CsRbTlCl5 [Imm2]
functional: HSE06
mean atomic volume: 37.4 Å³ per atom

cubic V3Cr5 [Im-3m], neutral vanadium antisite on the Cr site (next to 2 Cr and 6 V), 32 atoms per supercell
functional: r2SCAN
density of states N(E) averaged over approximately EF ± 0.4 eV: 0.818 states/eV per atom

monoclinic InGa2AsSb2 [Cm], (010) surface plane, 4.3 Å thick
functional: r2SCAN
calculated band gap Eg: 1.36 eV

orthorhombic GaB4P5 [Imm2], Si atom occupying a B lattice site (site 1 of 2), 1 in every 12 substituted
functional: HSE06
remark: doubtful: the cell isn't fully relaxed
calculated largest Eg near the Fermi energy: 0.668 eV
calculated HOMO-LUMO energy gap ΔEHL: 0.000 eV

Zn3N2 [Ia-3], In substituting for Zn, 1 in 24
functional: AM05
calculated HOMO-LUMO energy gap ΔEHL: 0.000 eV

4H-tin disulfide, Au atom occupying a Sn lattice site, 1 in every 18 substituted
functional: mBEEF
total spin moment ms of the cell: 1 μ_B
maximum local spin moment: 0.210 μ_B

orthorhombic TiTaMo3 [Fmm2], (010) surface plane, 4.5 Å thick
functional: PBEsol
electron work function: 4.65 eV

SnGe13 [P1], As substituting for Ge (site 12 of 13), 1 in 26
functional: PET-OMAD-S (machine-learned potential)
ΔE_sub: 0.39 eV

orthorhombic ordered Mg0.5Zn0.5Ag2SiS4 [Amm2]
functional: PBEsol
bulk modulus B: 70 GPa

monoclinic potassium hexabromoosmate [C2/m], (110) surface plane, 5.9 Å thick
functional: HSE06
ionisation energy: 6.27 eV

Ni3Sn2Sb2 [Cm]
functional: PBEsol
Debye characteristic temperature from elastic data: 306.0 K

Ti4Mo3, (10-11) film, about 11 Å thick ({433} on the underlying cubic axes), with Ta for the outermost Ti
functional: PBEsol
nearest-neighbor distance averaged over all atoms: 2.629 Å
distance between the outermost atomic planes: 10.35 Å
nearest-neighbor distance between a substituted site and the rest of the film: 2.589 Å

rhombohedral BaLaTe2 [R-3m], (10-10) surface plane, 8.0 Å thick
functional: r2SCAN+SOC
density of states N(E) averaged over approximately EF ± 0.2 eV: 0.879 states/eV per atom

orthorhombic WPd2 [Immm], (100) surface plane, 6.9 Å thick
functional: PET-OMat-S (machine-learned potential)
E_surf: 2.33 J m-2

monoclinic Au8Zn2Sn [C2/m]
functional: PBEsol
mean atomic volume: 17.0 Å³ per atom

Ir2ZnAl, (110) film, about 13 Å thick, with Co for the outermost Ir
functional: HSE06
remark: doubtful
electron work function: 4.81 eV

cubic MoCu3Se4 [P-43m], P atom occupying a Se lattice site, 1 in every 16 substituted
functional: PBEsol
density of states N(E) averaged over approximately EF ± 0.4 eV: 0.676 states/eV per atom

orthorhombic Mg14NiSn [Amm2], neutral missing Mg atom (site 2 of 7), relative to the pure elements, supercell of 32 atoms
functional: PET-OMat-S (machine-learned potential)
formation energy: 0.79 eV

monoclinic Y6CuSe3S2 [C2/m], C atom occupying a S lattice site, 1 in every 8 substituted
functional: HSE06
remark: doubtful: it includes the strain energy of another functional's geometry
ΔE_sub: 3.37 eV

tetragonal TaW2Mo [P4mm], (110) surface plane, 6.7 Å thick
functional: EAM (force field)
E_surf: 2.31 J m-2

rhombohedral Sc4RhCu2Ga [R-3m]
functional: HSE06
remark: doubtful: it includes the strain energy of another functional's geometry
E_f: -0.65 eV per atom

TaSi2 [P3112], Ti substituting for Si, 1 in 18
functional: HISS
density of states N(E) averaged over approximately EF ± 0.4 eV: 0.238 states/eV per atom

rhombohedral Sc3Ru3ZnGa8 [R3m], middle pair
functional: r2SCAN
remark: doubtful: the cell, or its vacuum, may be too small for this result
pairwise interaction energy ΔE_int (positive = repulsive): 0.258 eV

tetragonal TiTa3Mo4 [P4/mmm], Zr atom occupying a Ta lattice site (site 2 of 3), 1 in every 12 substituted
functional: r2SCAN
density of states N(E) averaged over approximately EF ± 0.4 eV: 1.034 states/eV per atom